First-principles data

crystal & space group & functional & mixing enthalpy with respect to P21/c RhSb2 and P21/c CoSb2 [meV/atom] \\
\hline
CoRh3Sb8 & #1 & r²SCAN & 6.738 \\